First-principles data

Task: estimate the PET-OMAD-S (machine-learned potential) result for ZnHgSeTe (space group #156) ((001) biaxial strain, ε = +1.5%) (remark: without LO-TO splitting).
Answer: highest zone-center phonon 210 cm-1

Q: What does M08-HX give for Sr3Sc2O5S (space group P4/mmm) (+2.25% biaxial strain in the (001) plane, other dimensions held)?
A: The calculated smallest direct gap is 6.590 eV.

Q: What does MACE-MPA-0 (machine-learned potential) give for BaSrAsI (space group #160) ((11$\bar{2}$0) biaxial strain, ε = -0.8%)?
A: The lowest optical phonon at the zone centre (negative if imaginary) is 53.24 cm⁻¹.

Task: estimate the DFT-PBEsol result for Hf2SnO6 (space group P-31m) (remark: doubtful: two programs disagree under PBEsol).
Answer: formation energy -2.80 eV/atom

Q: What does PET-OMAD-S (machine-learned potential) give for rubidium potassium zinc arsenide (RbKZn$_2$As$_2$) (space group #164)?
A: The bulk modulus is 35 GPa.

Task: estimate the DFT-PBEsol result for iron aluminum gallium oxide (Fe$_2$AlGa$_3$O$_8$) (space group #166) (remark: not the ground state; without LO-TO splitting).
Answer: highest zone-center phonon 671 cm-1

Q: What does DFT (LDA) give for K$_3$La$_3$S$_3$TeSe$_2$ (space group #8) (remark: doubtful)?
A: The electron effective mass is 0.56 m_e.

Task: estimate the DFT-PBEsol result for potassium platinum hydride (K$_2$PtH$_4$) (space group #139).
Answer: calculated smallest direct gap 2.654 eV

Q: What does DFT-r2SCAN give for Hf$_2$CSb (space group #194)?
A: The volume is 17.3 Å³/atom.

Q: What does DFT-HSE06 give for CaPd$_2$As$_3$P (space group #44)?
A: The density of states within about 0.4 eV of the Fermi level is 0.146 states/eV per atom.

Task: estimate the SevenNet-l3i5 (machine-learned potential) result for niobium nickel silicide (NbNiSi) (space group #74).
Answer: shear modulus (Hill average) 92.02 GPa, Young's modulus (Hill average) 243.5 GPa, Poisson's ratio (Hill average) 0.323, longitudinal speed of sound in a polycrystal 6.873 km/s, transverse speed of sound in a polycrystal 3.515 km/s and elastic Debye temperature 494.1 K

Q: What does DFT-r2SCAN give for ScHfZr3 (space group Cm)?
A: The density of states within about 0.2 eV of the Fermi level is 1.408 states/eV per atom.

Q: What does DFT-r2SCAN give for Ca$_2$Si$_3$GeO$_{10}$ (space group #2)?
A: The static dielectric constant is 10.1.

Task: estimate the DD-r2SCANH result for calcium magnesium telluride (CaMgTe$_2$) (space group #115).
Answer: calculated band gap 3.89 eV

Q: What does DFT-PBEsol give for cobalt aluminum lead silicide (Co$_2$Al$_2$PbSi) (space group #74)?
A: The volume is 15.2 Å³/atom.

Task: estimate the DFT-HSE06 result for Al$_2$BiAsTe$_4$ (space group #10) (remark: doubtful: it includes the strain energy of another functional's geometry).
Answer: formation energy -0.05 eV/atom

Q: What does r2SCAN+D3(BJ) give for Sc2InGaO6 (space group P-3m1)?
A: The hole mass (harmonic mean over directions) is 0.802 m_e.

Q: What does SevenNet-0 (machine-learned potential) give for Ta$_2$SiC (space group #194)?
A: The volume is 14.1 Å³/atom.

Q: What does PET-OMAD-S (machine-learned potential) give for SrMo2Si2C (space group P4/mmm) (remark: without LO-TO splitting)?
A: The highest zone-center phonon is 590 cm-1.

Q: What does WC give for the Mg-La-Ag-Au compound MgLaAgAu (space group #160)?
A: The density of states within about 0.2 eV of the Fermi level is 0.674 states/eV per atom and the mean Fermi velocity is 5.123 10⁵ m/s.

Task: estimate the r2SCAN+SOC result for LaInSi2 (space group P-3m1).
Answer: volume 23.8 Å³/atom

Task: estimate the r2SCAN+D3(BJ)-ATM result for barium yttrium lutetium oxide (Ba$_4$YLu$_3$O$_{10}$) (space group #5).
Answer: energy of mixing from Ba2Lu2O5 and Ba2Y2O5 in the Ima2 structure -2.239 meV/atom

Q: What does PBEsol+D3 give for BeGa$_2$Te$_3$Se (space group #1)?
A: The electron effective mass is 0.23 m_e.

Q: What does DFT-HSE06 give for Cd4SSe3 (space group Pm) (+1.6% biaxial strain in the (001) plane)?
A: The lowest optical phonon at the zone centre (negative if imaginary) is 39.54 cm⁻¹.